DFT results

S₃Se₂TeZr₃ [P3m1, no. 156] by HSE06+D3(BJ) -> bulk elastic modulus 43 GPa
intermetallic Ta₂Hf₂Ru [I4/mmm, no. 139] by MACE-MPA-0 (machine-learned potential) -> lowest q = 0 optical phonon frequency ν_opt (minus sign if imaginary) 66.72 cm⁻¹